Simulation summary

otherwise H-terminated Si(001)-(2×1) with rebonded SB steps, reaction SiH2Cl2(g) → SiHCl2* + H* (dissociative adsorption) at two neighbouring rebonded atoms at a step's foot (bare Si and bare Si), 4.73 nm² cell
functional: RPBE//r2SCAN+rVV10
remark: r2SCAN+rVV10 missed its lab check on barriers; a barrierless path may exist
activation barrier (from the adsorbed state): 0.00 eV
transition-state energy (relative to the separated reactants): 0.17 eV
reverse barrier: 2.15 eV
overall barrier (largest rise from any state to a later one): 0.17 eV

amorphous SiO2 surface with 4.1 OH nm⁻², etch step (*O)3Si(OH) + HF(g) → (*O)2SiF(OH) + *OH (HF breaking the Si-O back bond, with a neighbouring group of the surface as the proton's relay), at a site where one Si atom starts bonded to O at 1.59, O at 1.61, O at 1.64, O at 1.65 Å, 1.45 nm² cell
functional: r2SCAN+rVV10
remark: this method missed its lab check on barriers; one patch of a glass that a learned potential made; one site of one small amorphous model; the surface is metastable, as it has a lower form
activation barrier (from the adsorbed state): 0.98 eV
transition-state energy (relative to the separated reactants): 0.20 eV
reverse barrier: 1.52 eV